| formula | case | method | remark | result |
|---|---|---|---|---|
| non-crystalline In-Zn oxide of metal composition In:Zn = 1:1 | O atom (bonded to 2 In and 1 Zn; to 3 In and 1 Zn without the defect; 3.39 Å from the defect) at an O vacancy (charge 0; the missing O was bonded to 3 In and 1 Zn; nearest metals Zn at 1.8 Å, In at 2.0 Å, In at 2.5 Å, In at 2.7 Å and Zn at 2.8 Å) | r²SCAN | such values missed their lab check; a learned potential made the glass | ¹⁷O C_Q 3.14 MHz; EFG tensor asymmetry 0.71 |
| an isolated pair of neutral Br and Ag atoms | lowest electronic state found, head-on collision, by centre-of-mass energy | scalar-relativistic ωB97M-V | not checked against measurements | minimum interatomic separation R<sub>min</sub> in a collision at 1 eV 1.843 angstrom; minimum interatomic separation R<sub>min</sub> in a collision at 3 eV 1.764 angstrom; minimum interatomic separation R<sub>min</sub> in a collision at 10 eV 1.600 angstrom; minimum interatomic separation R<sub>min</sub> in a collision at 30 eV 1.387 angstrom; minimum interatomic separation R<sub>min</sub> in a collision at 100 eV 1.128 angstrom; minimum interatomic separation R<sub>min</sub> in a collision at 300 eV 0.901 angstrom |
| non-crystalline In-Zn oxide of metal composition In:Zn = 1:3 | O atom (bonded to 4 Zn; 3.19 Å from the defect) at interstitial H (charge -1; as H on metal; nearest metals Zn at 1.7 Å, Zn at 1.7 Å, Zn at 2.6 Å, Zn at 2.6 Å and Zn at 2.7 Å) | LAK on r²SCAN geometries | such values missed their lab check; a learned potential made the glass; usually not the lowest form at this charge | ¹⁷O C_Q 1.67 MHz |
| wurtzite GaN | pair made of H at an interstitial site and H at an interstitial site, most stable geometry for each charge state | HSE06 | not checked against measurements | formation energy relative to the unstrained crystal at -1.5% hydrostatic volume strain, defect charge 0 92 meV; formation energy relative to the unstrained crystal at +1.5% hydrostatic volume strain, defect charge 0 -89 meV; formation enthalpy change of the defect in charge state 0 with -2% equibiaxial strain in the (001) plane 221 meV; formation enthalpy change of the defect in charge state 0 with +2% equibiaxial strain in the (001) plane -208 meV; change in defect formation energy at -1% strain under uniaxial stress along [100] for charge state 0, most favorable orientation 36 meV; change in defect formation energy at +1% strain under uniaxial stress along [100] for charge state 0, most favorable orientation -36 meV |